Mg/Sn co-doped rocksalt GaN with 25% Mg and 25% Sn on the cation sites, zero stress, one Ga24Mg12Sn12N48 special quasirandom structure (SQS)
functional: PBEsol
remark: not checked against measurements
lattice constant a: 4.361 Å